First-principles data

| Compound | Space group | System | Functional | Atomic volume [Å³ per atom] |
|---|---|---|---|---|
| trigonal BaLaCu2Ge2 | #164 | - | PET-OMat-S (machine-learned potential) | 24.4 |
| CaRu2Ge2 | I4/mmm | - | optB88-vdW | 18.7 |
| rhombohedral ordered In0.6Al0.4P0.4Sb0.6 | #160 | uniaxial strain ∥ [1-100]: -1.5% | PBEsol | 28.3 |
| cubic Ca3MgO | #221 | - | MS0 | 24.9 |